DFT results

formula  space group  method  remark  result
Cu2GeO3  No. 44  DFT (r2SCAN)  -  solar absorptance αs (opaque) 82 %; visible light transmittance of a 10 nm film 79 %; width of the energy range where the principal components of Re ε differ in sign 0.00 eV; average interband ε₂ between 800 and 2500 nm 1.4
Ag4Mg2YLa  No. 166  DFT (r2SCAN)  metallic, and in good metals electrons carry most of the heat  electronic thermal conductivity κe at 300 K estimated using the Wiedemann-Franz law 19 W/m·K; K/G 3.80; compressional wave velocity 3.52 km/s; transverse elastic wave velocity vt 1.55 km/s; mean sound speed 1.75 km/s; Debye temp. 185 K; theoretical minimum κL 0.46 W/m·K
Pd7InS2  I4/mmm  DFT (r2SCAN)  -  incompressibility 148 GPa
KBaMnCl5  C2/c  r²SCAN+U+rVV10  -  magnetic moment 0.62 μB/atom
Ba3Ca2P3O12F  No. 176  r²SCAN + spin-orbit coupling  -  valence-band spin-splitting energy 0.00 meV; valence-band spin-splitting coefficient α 0.00 eV Å; CB spin splitting 0.00 meV; spin-splitting parameter α of the conduction band 0.00 eV Å
NiLaBaTe3  No. 63  r²SCAN+rVV10 shifted to the HSE06 gap  -  refractive index for 589 nm light polarised parallel to the a-axis 3.25; index of refraction along b at a wavelength of 589 nm 2.93; n (E ∥ c, λ = 589 nm) 3.00
Al12Cu7La2  No. 147  DFT (r2SCAN)  -  DOS(EF) 0.31 per eV per atom
Ta7Nb9  Pm-3m  DFT (r2SCAN)  -  heat of formation 0.01 eV atom⁻¹